polar orthorhombic (Pca21) ZrO2 with Ca on 6.25% of the cation sites and Nb on 12.5% of the cation sites (stress-free boundary conditions, one quasirandom Zr26Nb4Ca2O64 simulation cell, whole-cell polarization switching that swaps polar and spacer layers) was studied in LDA (remark: not checked against measurements), where its polarisation switching barrier equals 36.5 meV per formula unit, its energy difference between the reversed and initial states at fixed dopant positions equals 5.2 meV per formula unit and its spontaneous polarization Ps (half the switched charge along c) equals 55.2 μC/cm².
Pca2₁ Hf0.5Zr0.5O2 with 6.25% Sn on the cation sites (-2% biaxially strained (111) film, disorder represented by a single Hf15Zr15Sn2O64 SQS, concerted polarization flip via Pbcm as the oxygens pass between cations from one side of their plane to the other) was studied in LDA (remark: not checked against measurements), where its polarisation switching barrier equals 126.5 meV per formula unit, its energy difference between the reversed and initial states at fixed dopant positions equals -2.2 meV per formula unit and its spontaneous polarization Ps (half the switched charge along c) equals 66.0 μC/cm².
Pca2₁ ZrO2 with 6.25% Sn on the cation sites (-2% biaxially strained (111) film, disorder represented by a single Zr30Sn2O64 SQS, concerted polarization flip via Pbcm as the oxygens pass between cations from one side of their plane to the other) was studied in LDA (remark: not checked against measurements), where its polarisation switching barrier equals 112.9 meV per formula unit, its energy difference between the reversed and initial states at fixed dopant positions equals -3.6 meV per formula unit and its spontaneous polarization Ps (half the switched charge along c) equals 65.5 μC/cm².
HfO2:Sc (Pca2₁, 12.5% cation-site substitution, 3.12% of O sites vacant for charge balance) ((001) epitaxial film, +2% biaxial strain, alloy modeled by one Hf28Sc4O62 SQS, polarization reversal of 32 formula units along the lowest path found without constraints) was studied in r²SCAN+rVV10 (remark: not checked against measurements; the path passes a structure below both polar states), where its polarisation switching barrier equals 23.9 meV per formula unit.
Within LDA, Hf0.25Zr0.75O2:Sc (Pca2₁, 6.25% cation-site substitution, 1.56% of O sites vacant for charge balance) (σ = 0, Zr23Hf7Sc2O63 SQS (one configuration), homogeneous P reversal through P4_2/nmc) (remark: not checked against measurements) is found to have a polarisation switching barrier of 30.1 meV per formula unit, an energy difference between the reversed and initial states at fixed dopant positions of 3.7 meV per formula unit and a spontaneous polarization Ps (half the switched charge along c) of 52.2 μC/cm².
wurtzite Al0.67Sc0.33N with 8.33% Zn on the cation sublattice and 8.33% O on the anion sublattice (fully relaxed, one Al28Sc16Zn4N44O4 SQS, uniform switching through the layered hexagonal (P6_3/mmc) structure) was studied in HSE06 on r²SCAN+rVV10 geometries (remark: not checked against measurements), where its polarisation switching barrier equals 89.6 meV per formula unit.
Hf0.5Zr0.5O2:Lu (Pca2₁, 6.25% cation-site substitution, 1.56% of O sites vacant for charge balance) ((111) film, -2% biaxial strain, Hf15Zr15Lu2O63 SQS cell, homogeneous polarization switching via the tetragonal phase) was studied in PBEsol (remark: not checked against measurements), where its polarisation switching barrier equals 39.4 meV per formula unit, its energy difference between the reversed and initial states at fixed dopant positions equals 11.6 meV per formula unit and its spontaneous polarization Ps (half the switched charge along c) equals 53.0 μC/cm².
Within r²SCAN, polar orthorhombic (Pca21) HfO2 with Ca on 6.25% of the cation sites and compensating vacancies on 3.12% of the O sites ((001) film at -2% biaxial strain, one quasi-random Hf30Ca2O62 cell, uniform polarization reversal with oxygen crossing the cation planes, through Pbcm) (remark: not checked against measurements) is found to have a polarisation switching barrier of 143.8 meV per formula unit, an energy difference between the reversed and initial states at fixed dopant positions of 0.0 meV per formula unit and a spontaneous polarization Ps (half the switched charge along c) of 64.6 μC/cm².
Hf0.5Zr0.5O2:Zn (Pca2₁, 3.12% cation-site substitution, 1.56% of O sites vacant for charge balance) ((111) epitaxial film, -2% biaxial strain, alloy modeled by one Zr16Hf15ZnO63 SQS, polarization reversal of 32 formula units along the lowest path found without constraints) was studied in LDA (remark: not checked against measurements), where its polarisation switching barrier equals 21.7 meV per formula unit.
Within LDA, wurtzite-type ZnO with beryllium substituted on 25% of the cation sites ((0001)-oriented film at -2% epitaxial strain, biaxial, one Zn36Be12O48 special quasirandom structure, uniform switching through the hexagonal layered (h-BN-type) phase) (remark: not checked against measurements) is found to have a polarisation switching barrier of 312.2 meV per formula unit, an energy difference between the reversed and initial states at fixed dopant positions of -3.3 meV per formula unit and a spontaneous polarization Ps (half the switched charge along c) of 104.0 μC/cm².
Hf0.5Zr0.5O2:Mg (Pca2₁, 6.25% cation-site substitution, 3.12% of O sites vacant for charge balance) (-2% biaxially strained (001) film, disorder represented by a single Hf15Zr15Mg2O62 SQS, concerted polarization flip via Pbcm as the oxygens pass between cations from one side of their plane to the other) was studied in LDA (remark: not checked against measurements), where its polarisation switching barrier equals 140.4 meV per formula unit, its energy difference between the reversed and initial states at fixed dopant positions equals 18.7 meV per formula unit and its spontaneous polarization Ps (half the switched charge along c) equals 71.4 μC/cm².
AlN in the wurtzite structure with 12.5% Mg and 12.5% Zr cation substitution and with doped and dopant-free cation planes alternating along c (mechanically free, Al36Mg6Zr6N48 cell, homogeneous polarity inversion along the layered hexagonal pathway) was studied in PBEsol (remark: not checked against measurements), where its polarisation switching barrier equals 119.8 meV per formula unit, its energy difference between the reversed and initial states at fixed dopant positions equals 0.0 meV per formula unit and its spontaneous polarization Ps (half the switched charge along c) equals 121.5 μC/cm².
Within PBEsol, wurtzite-type ZnO containing Ti at 4.17% of cation sites and charge-balancing cation vacancies at 4.17% of cation sites (fully relaxed, one Zn44Ti2O48 SQS, uniform switching through the layered hexagonal (P6_3/mmc) structure) (remark: not checked against measurements) is found to have a polarisation switching barrier of 83.2 meV per formula unit, an energy difference between the reversed and initial states at fixed dopant positions of 0.0 meV per formula unit and a spontaneous polarization Ps (half the switched charge along c) of 84.4 μC/cm².
Within PBEsol, Pca2₁ HfO2 with 12.5% Ce on the cation sites ((001) film, -2% biaxial strain, Hf28Ce4O64 SQS cell, homogeneous polarization switching via the tetragonal phase) (remark: not checked against measurements) is found to have a polarisation switching barrier of 52.1 meV per formula unit, an energy difference between the reversed and initial states at fixed dopant positions of 5.1 meV per formula unit and a spontaneous polarization Ps (half the switched charge along c) of 53.7 μC/cm².
Within r²SCAN, the polar Pca2₁ phase of Hf0.5Zr0.5O2 with 3.12 cat.% Sc and F on 1.56% of anion sites (stress-free, single Zr16Hf15ScO63F special quasirandom structure, collective polarization reversal through the Pbcm intermediate with oxygen crossing the cation planes) (remark: not checked against measurements) is found to have a polarisation switching barrier of 156.1 meV per formula unit, an energy difference between the reversed and initial states at fixed dopant positions of 0.5 meV per formula unit and a spontaneous polarization Ps (half the switched charge along c) of 67.5 μC/cm².
Hf0.5Zr0.5O2:Tb (Pca2₁, 6.25% cation-site substitution, 1.56% of O sites vacant for charge balance) (fully relaxed, one Hf15Zr15Tb2O63 SQS, lowest unconstrained polarization switching pathway found for 32 f.u.) was studied in r²SCAN (remark: not checked against measurements), where its polarisation switching barrier equals 42.0 meV per formula unit.
wurtzite AlN with B on 4.17% of the cation sites and Lu on 4.17% of the cation sites (stress-free, one quasi-random Al44B2Lu2N48 cell, uniform polarization reversal through the layered hexagonal structure) was studied in HSE06 on r²SCAN+rVV10 geometries (remark: not checked against measurements), where its polarisation switching barrier equals 253.0 meV per formula unit.
Within HSE06 on r²SCAN+rVV10 geometries, o-Hf0.5Zr0.5O2 (Pca2₁, polar) with 3.12% of O sites vacant and uncompensated (+2% biaxially strained (111) film, disorder represented by a single Hf16Zr16O62 SQS, concerted polarization flip via Pbcm as the oxygens pass between cations from one side of their plane to the other) (remark: not checked against measurements) is found to have a polarisation switching barrier of 183.1 meV per formula unit.
Within PBEsol, Hf0.25Zr0.75O2:Ba (Pca2₁, 6.25% cation-site substitution, 3.12% of O sites vacant for charge balance) (stress-free, single Zr23Hf7Ba2O62 special quasirandom structure, collective polarization reversal through the Pbcm intermediate with oxygen crossing the cation planes) (remark: not checked against measurements) is found to have a polarisation switching barrier of 119.7 meV per formula unit, an energy difference between the reversed and initial states at fixed dopant positions of 0.3 meV per formula unit and a spontaneous polarization Ps (half the switched charge along c) of 60.3 μC/cm².
wurtzite GaN with Mg on 16.7% of the cation sites and Zr on 16.7% of the cation sites ((0001) film at 0% biaxial strain, one quasi-random Ga32Mg8Zr8N48 cell, lowest unconstrained path found for polarization reversal in 48 formula units) was studied in LDA (remark: not checked against measurements), where its polarisation switching barrier equals 90.5 meV per formula unit.
polar orthorhombic (Pca21) HfO2 with Sr on 3.12% of the cation sites and W on 3.12% of the cation sites (stress-free boundary conditions, one quasirandom Hf30SrWO64 simulation cell, whole-cell polarization switching that swaps polar and spacer layers) was studied in r²SCAN (remark: not checked against measurements; another path to the same state is lower), where its polarisation switching barrier equals 44.6 meV per formula unit.
Hf0.5Zr0.5O2:La (Pca2₁, 12.5% cation-site substitution, 3.12% of O sites vacant for charge balance) (0% biaxially strained (111) film, disorder represented by a single Hf14Zr14La4O62 SQS, concerted polarization flip via Pbcm as the oxygens pass between cations from one side of their plane to the other) was studied in PBEsol (remark: not checked against measurements; includes an atom's hop to another site), where its polarisation switching barrier equals 174.1 meV per formula unit, its energy difference between the reversed and initial states at fixed dopant positions equals 49.3 meV per formula unit and its spontaneous polarization Ps (half the switched charge along c) equals 73.7 μC/cm².
Pca2₁ HfO2 with 6.25% Ti on the cation sites ((001) epitaxial film, 0% biaxial strain, alloy modeled by one Hf30Ti2O64 SQS, polarization reversal of 32 formula units along the lowest path found without constraints) was studied in LDA (remark: not checked against measurements), where its polarisation switching barrier equals 34.4 meV per formula unit.
Within HSE06 on r²SCAN+rVV10 geometries, polar orthorhombic (Pca21) Hf0.5Zr0.5O2 with La on 3.12% of the cation sites and P on 3.12% of the cation sites (stress-free, one quasi-random Hf15Zr15LaPO64 cell, uniform polarization reversal with the polar and spacer layers swapping roles) (remark: not checked against measurements) is found to have a polarisation switching barrier of 53.4 meV per formula unit.